ZnBeS$_{2}$ [P3m1] (under uniaxial strain of +2% in the [0001] direction) was studied in PBE0@PBE, where its calculated E$_{g}$ (direct) equals 4.992 eV.

Within revTPSS, HfAlCN [R3m] is found to have a near-Fermi-level density of states (DOS, window half-width ≈ 0.2 eV) of 0.041 states/eV per atom.

Within PBEsol0, NiHfGe [F-43m] is found to have a calculated E$_{g}$ (direct) of 2.334 eV.

Al$_{2}$GaP$_{3}$ [I-4m2] (under uniaxial strain of -0.8% in the [001] direction) was studied in DFT (PBEsol) (remark: without LO-TO splitting), where its maximum zone-center phonon frequency (no LO-TO splitting) equals 447 cm^-1.

Janus SnSSe was studied in PBE+D3(BJ), where its bulk modulus B$_{0}$ equals 36 GPa.

Within DFT (PBEsol), SnGeSi$_{4}$ [I-4m2] is found to have a Debye temperature from elastic constants of 428.9 K.

Within DFT (PBEsol), B2 RuZr is found to have a c$_{44}$ of 68.84 GPa, a Voigt-Reuss-Hill Poisson ratio ν$_{VRH}$ of 0.312, a polycrystalline longitudinal sound velocity of 5.757 km s⁻¹, a v$_{t}$ (polycrystal) of 3.011 km s⁻¹ and a Debye temperature from elastic constants of 390.8 K.

Within PBEsol+D3, ZnCsCl$_{3}$ [Pm-3m] is found to have an effective mass of electrons of 0.21 m_0.

Within DFT (r2SCAN), B1 lithium fluoride (under uniaxial strain of +0.5% in the [001] direction) is found to have a strain-induced change in total energy of 0.023 meV/atom and a longitudinal stress in uniaxial tension (+) or compression (−) of 0.608 GPa.

Within DFT (r2SCAN), ZnInSb [P4/nmm] is found to have a near-Fermi-level density of states (DOS, window half-width ≈ 0.2 eV) of 0.334 states/eV per atom, a ħω_p (directional average) of 5.741 eV, an ω$_{p}$ (basal plane) of 6.489 eV, an ω$_{p}$ ∥ c of 3.827 eV, a ⟨ρλ⟩ (orientational average) of 14.90 10⁻¹⁶ Ω m² and a bulk resistivity × MFP, basal plane of 11.81 10⁻¹⁶ Ω m².

Within DFT (PBEsol), AlRu$_{2}$W [Fm-3m] is found to have a theoretical density of 12.26 g/cm3, an average nearest-neighbor distance of 2.629 Å, an a-axis lattice constant of 6.071 Å and an average distance from the W site to its 8 nearest neighbors of 2.629 Å.

rutile SnO2 [P42/mnm] (-3% biaxial strain in the (001) plane, other dimensions held) was studied in PBEsol+D3, where its lowest optical-branch frequency at the BZ center (negative for an imaginary mode) equals -94.83 cm^-1.